Computed values

Si(110), with one H on each top Si atom, etch step (*Si)(*SiH)2SiF + HF(g) + NH3(g) → (*SiH)2SiF2 + *SiH + NH3(g) (HF breaking the Si-Si back bond, with NH3 as the proton's relay), 1.25 nm² cell by transition-state theory on rev-vdW-DF2//r2SCAN+rVV10 (remark: r2SCAN+rVV10 missed its lab check on barriers; the saddle may be that of another motion) -> log10(k/s⁻¹) for barrier crossing from the adsorbed state at 25 °C -10.1, log10(k/s⁻¹) for barrier crossing from the adsorbed state at 250 °C -1.1, log10(k/s⁻¹) for barrier crossing from the adsorbed state at 600 °C 3.5
oxygen vacancy close to the interface between amorphous SiO2 and (-201) β-Ga2O3, 2.9 Å into the β-Ga2O3 from interface 1, at a site bonded to 4 Ga by DFT-r2SCAN (remark: one site in one model; a metastable level in HSE06; the same calculation in HSE06 missed its lab check) -> ε(+1/0) − E_VBM(β-Ga2O3) 1.68 eV
amorphous HfO2 bearing 6.7 OH groups per square nanometer, Cl atom (bonded to Si; accepting an H bond from O; one of 2 alike) of intact adsorbed Si2Cl6, coverage 0.84 per nm² by HSE06 ΔSCF on r2SCAN+rVV10 geometries (remark: its lab check passed, but had no case like this; one small patch, and a learned potential made the glass; at best metastable, as a reacted form is lower) -> Cl 2p3/2 BE (vs. E_vac of the adsorbate-free surface, one-point calibration to experiment) 202.67 eV
antipolar Pbca phase of ZrO2 with Ga substituted on 6.25% of the cation sites and 1.56% of the O sites vacant for charge compensation, clamped to the polar phase's (111) plane at -1% biaxial strain, in its own lowest orientation, one quasi-random Zr30Ga2O63 cell by DFT-PBEsol (remark: not checked against measurements; the polar phase is strongly distorted) -> relative energy (polar Pca2_1 film = 0) 2.1 meV per formula unit
clean β-Si3N4(10-10) surface, surface N atom (bonded to 4 Si; 1.9 Å below the adsorbate-free surface's top heavy atom; one of 3 alike) beside intact adsorbed SiMe3(NMe2), coverage 0.76 per nm² by r2SCAN ΔSCF on r2SCAN+rVV10 geometries (remark: its lab check passed, but had no case like this; a bond of the surface opens) -> N 1s BE (vs. E_vac of the adsorbate-free surface, one-point calibration to experiment) 404.09 eV, N 1s relative binding energy (substrate line set to zero) 0.58 eV, ΔBE_initial(N 1s) vs. substrate peak 1.04 eV, final-state (screening) contribution to the N 1s binding energy shift from the substrate line -0.46 eV
H interstitial in amorphous In-Al-Zn-O (In:Al:Zn = 3:1:2), charge +1, as a hydroxyl whose O is bonded to Zn at 1.98 Å, In at 2.19 Å, In at 2.42 Å, with the next O 1.65 Å from H by DFT-r2SCAN (remark: a learned potential made the glass; this method's wavenumbers just missed their lab check) -> harmonic O-H stretching frequency 3124 1/cm, bond length d(O-H) 0.993 angstrom, q_Bader(H) 0.61 e
a regular Ge-Ge bond near the interface of nitrided GeO2 on Ge(001), 0.1 Å into the amorphous GeO2 from interface 2, at a site bonded to 3 Ge + 1 O by DFT-r2SCAN (remark: one site in one model; one charge is only metastable; not converged with the cell's size; the same calculation in HSE06 missed its lab check) -> E(0/-1) − EV, with EV of Ge 1.60 eV, E(-1/-2) − EV, with EV of Ge 0.32 eV
Ge-O bond breaking in the cluster Ge(GeH3)2(OH)-OGeH3, modelling the native oxide of germanium, by HCl in aqueous solution, 3 further explicit waters, etchant at 1 mol/L, its parts already together, associative path by LC-ωPBE-D3(BJ)/SMD//B3LYP-D4 (remark: this method missed its lab check) -> reactant-complex free energy at 25 °C, referenced to the free reactants 6.1 kJ/mol, ΔG_TS1 referenced to the separate reactants (Ge–Cl bond making and H transfer, T = 25 °C) 20.5 kJ/mol, ΔG(INT) vs. separated reactants (adduct, 25 °C) 10.9 kJ/mol, G_rel of the product complex (25 °C, reference: infinitely separated reactants) -6.7 kJ/mol